First-principles data

crystal	space group	method	remark	net spin moment [Bohr magnetons per atom]
CrFeGaO₄	P4₁22, #91	r2SCAN+U	-	0.0
ordered Cs₀.₅Li₀.₅Mg₃B₇F₂₈	P-3, #147	DFT-r2SCAN	-	0.0
ClGaMgS₃Zn	P2/c, #13	DFT-HSE06	-	0.0
Hf₃NSc	Pmn2₁, #31	DFT-r2SCAN	-	0.0
LuO₆Pb₂Ta	R3, #146	r2SCAN+rVV10	-	0.0
Gd₂O₂Se₂V	C2/m, #12	DFT-r2SCAN	-	0.0
TaNb2Au	P4/nmm	DFT-PBEsol	-	0.0
As₇Cs₇S₁₅Si	P1, #1	r2SCAN+rVV10	-	0.0
As₆Ge₅O₂₅	R-3, #148	r2SCAN+rVV10	-	0.0
Al₂CaY₅	I4/mmm, #139	DFT-r2SCAN	-	0.2
Na2Tb3Mg2Zr2B8	P-3m1	r2SCAN+rVV10	4f moments left out	0.0
Au₂C₂Ti₃	R-3m, #166	DFT-r2SCAN	-	0.0